Computed values

* a-Co-B-P (27 at.% B and 9 at.% P, balance Co): r2SCAN (remark: a learned potential made the glass) specific heat capacity in the harmonic approximation at 100 K 0.216 J/(g K), specific heat capacity in the harmonic approximation at 150 K 0.324 J/(g K), specific heat capacity in the harmonic approximation at 200 K 0.395 J/(g K), specific heat capacity in the harmonic approximation at 250 K 0.442 J/(g K), specific heat capacity in the harmonic approximation at 300 K 0.474 J/(g K), specific heat capacity in the harmonic approximation at 400 K 0.512 J/(g K)
* a-Fe-Si (35 at.% Si, balance Fe): r2SCAN (remark: a learned potential made the glass) specific heat capacity in the harmonic approximation at 100 K 0.246 J/(g K), specific heat capacity in the harmonic approximation at 150 K 0.355 J/(g K), specific heat capacity in the harmonic approximation at 200 K 0.418 J/(g K), specific heat capacity in the harmonic approximation at 250 K 0.455 J/(g K), specific heat capacity in the harmonic approximation at 300 K 0.479 J/(g K), specific heat capacity in the harmonic approximation at 400 K 0.504 J/(g K)
* melt-quenched amorphous aluminum titanium zirconium lanthanum oxide (Ti/(Al+Ti+Zr+La) = 0.27, Zr/(Al+Ti+Zr+La) = 0.25, La/(Al+Ti+Zr+La) = 0.19): r2SCAN+rVV10 (remark: a learned potential made the glass) specific heat capacity in the harmonic approximation at 100 K 0.193 J/(g K), specific heat capacity in the harmonic approximation at 150 K 0.305 J/(g K), specific heat capacity in the harmonic approximation at 200 K 0.395 J/(g K), specific heat capacity in the harmonic approximation at 250 K 0.463 J/(g K), specific heat capacity in the harmonic approximation at 300 K 0.513 J/(g K), specific heat capacity in the harmonic approximation at 400 K 0.579 J/(g K)
* melt-quenched amorphous SiC1.111N0.667 (2.122 g/cm3): r2SCAN+rVV10 (remark: a learned potential made the glass) specific heat capacity in the harmonic approximation at 100 K 0.218 J/(g K), specific heat capacity in the harmonic approximation at 150 K 0.393 J/(g K), specific heat capacity in the harmonic approximation at 200 K 0.551 J/(g K), specific heat capacity in the harmonic approximation at 250 K 0.683 J/(g K), specific heat capacity in the harmonic approximation at 300 K 0.792 J/(g K), specific heat capacity in the harmonic approximation at 400 K 0.951 J/(g K)
* amorphous As38Ge31Se31: r2SCAN+rVV10 (remark: a learned potential made the glass) specific heat capacity in the harmonic approximation at 500 K 0.324 J/(g K), specific heat capacity in the harmonic approximation at 600 K 0.326 J/(g K)
* amorphous B63Si20Mg17 oxide: r2SCAN+rVV10 (remark: a learned potential made the glass) specific heat capacity in the harmonic approximation at 500 K 1.14 J/(g K), specific heat capacity in the harmonic approximation at 600 K 1.23 J/(g K)
* amorphous As24Sb21Ge9Se46: r2SCAN+rVV10 (remark: a learned potential made the glass) specific heat capacity in the harmonic approximation at 100 K 0.207 J/(g K), specific heat capacity in the harmonic approximation at 150 K 0.244 J/(g K), specific heat capacity in the harmonic approximation at 200 K 0.261 J/(g K), specific heat capacity in the harmonic approximation at 250 K 0.270 J/(g K), specific heat capacity in the harmonic approximation at 300 K 0.276 J/(g K), specific heat capacity in the harmonic approximation at 400 K 0.281 J/(g K)
* amorphous Si67B21H12 at 2.285 g/cm³: r2SCAN+rVV10 (remark: a learned potential made the glass) specific heat capacity in the harmonic approximation at 500 K 0.986 J/(g K), specific heat capacity in the harmonic approximation at 600 K 1.03 J/(g K)
* melt-quenched amorphous BC3 (3.028 g/cm3): r2SCAN+rVV10 (remark: a learned potential made the glass; the glass is under strong stress) specific heat capacity in the harmonic approximation at 500 K 1.33 J/(g K), specific heat capacity in the harmonic approximation at 600 K 1.51 J/(g K)
* melt-quenched amorphous Hf-Ti-O (cation ratio Hf:Ti = 79:21): r2SCAN+rVV10 (remark: a learned potential made the glass) specific heat capacity in the harmonic approximation at 500 K 0.364 J/(g K), specific heat capacity in the harmonic approximation at 600 K 0.376 J/(g K)
* melt-quenched amorphous Te-As (45 at.% As, balance Te): r2SCAN+rVV10 (remark: a learned potential made the glass) specific heat capacity in the harmonic approximation at 100 K 0.187 J/(g K), specific heat capacity in the harmonic approximation at 150 K 0.212 J/(g K), specific heat capacity in the harmonic approximation at 200 K 0.223 J/(g K), specific heat capacity in the harmonic approximation at 250 K 0.229 J/(g K), specific heat capacity in the harmonic approximation at 300 K 0.232 J/(g K), specific heat capacity in the harmonic approximation at 400 K 0.236 J/(g K)
* melt-quenched amorphous As-Se-Si (33 at.% Se and 21 at.% Si, balance As): r2SCAN+rVV10 (remark: a learned potential made the glass) specific heat capacity in the harmonic approximation at 100 K 0.222 J/(g K), specific heat capacity in the harmonic approximation at 150 K 0.278 J/(g K), specific heat capacity in the harmonic approximation at 200 K 0.311 J/(g K), specific heat capacity in the harmonic approximation at 250 K 0.330 J/(g K), specific heat capacity in the harmonic approximation at 300 K 0.342 J/(g K), specific heat capacity in the harmonic approximation at 400 K 0.356 J/(g K)
* melt-quenched amorphous silicon lanthanum boron oxide (La/(Si+La+B) = 0.34, B/(Si+La+B) = 0.15): r2SCAN+rVV10 (remark: a learned potential made the glass) specific heat capacity in the harmonic approximation at 500 K 0.616 J/(g K), specific heat capacity in the harmonic approximation at 600 K 0.649 J/(g K)
* amorphous Zr46Zn30Hf14Ta10 oxide: r2SCAN+rVV10 (remark: a learned potential made the glass) specific heat capacity in the harmonic approximation at 100 K 0.168 J/(g K), specific heat capacity in the harmonic approximation at 150 K 0.252 J/(g K), specific heat capacity in the harmonic approximation at 200 K 0.316 J/(g K), specific heat capacity in the harmonic approximation at 250 K 0.363 J/(g K), specific heat capacity in the harmonic approximation at 300 K 0.398 J/(g K), specific heat capacity in the harmonic approximation at 400 K 0.441 J/(g K)
* a-Fe-B-Ti (15 at.% B and 12 at.% Ti, balance Fe): r2SCAN (remark: a learned potential made the glass) specific heat capacity in the harmonic approximation at 100 K 0.239 J/(g K), specific heat capacity in the harmonic approximation at 150 K 0.339 J/(g K), specific heat capacity in the harmonic approximation at 200 K 0.396 J/(g K), specific heat capacity in the harmonic approximation at 250 K 0.430 J/(g K), specific heat capacity in the harmonic approximation at 300 K 0.452 J/(g K), specific heat capacity in the harmonic approximation at 400 K 0.477 J/(g K)
* melt-quenched amorphous Ge-S-Sn (35 at.% S and 15 at.% Sn, balance Ge): r2SCAN+rVV10 (remark: a learned potential made the glass) specific heat capacity in the harmonic approximation at 500 K 0.372 J/(g K), specific heat capacity in the harmonic approximation at 600 K 0.375 J/(g K)